First-principles data

rhombohedral CMgTi₂ in R-3m, (11-20) face, film thickness 4.6 Å
functional: HSE06 hybrid DFT
density of states within about 0.2 eV of the Fermi energy: 0.730 states/eV per atom

Ti4MoCo3 in P4/mmm
functional: HSE12
density of states within about 0.2 eV of the Fermi energy: 0.577 states/eV per atom

NiAs-type titanium monoselenide, (11-20) face, film thickness 8.4 Å
functional: WC
density of states within about 0.2 eV of the Fermi energy: 0.891 states/eV per atom

GaMnPd₂, (100)-oriented film, thickness ≈ 8 Å, indexed as {110} in the underlying tetragonal cell, Cd substituted for the outermost Ga
functional: DFT (PBEsol)
remark: doubtful
density of states within about 0.2 eV of the Fermi energy: 0.518 states/eV per atom
DOS spin polarization near EF: -37.91 %

tetragonal InSe₄Y₅ in I4/m
functional: BLYP
density of states within about 0.2 eV of the Fermi energy: 0.393 states/eV per atom

cubic NbRuTa₂ in Fm-3m, (110) face, film thickness 13.5 Å
functional: DFT-LDA
density of states within about 0.2 eV of the Fermi energy: 0.808 states/eV per atom

tetragonal Ge₂HfNb₂Ti in I4mm, (100) face, film thickness 3.8 Å
functional: r2SCAN meta-GGA
density of states within about 0.2 eV of the Fermi energy: 1.240 states/eV per atom

tetragonal Cu₄MoPt₅ in P4/mmm, (110) face, film thickness 5.8 Å
functional: vdW-DF2
density of states within about 0.2 eV of the Fermi energy: 0.832 states/eV per atom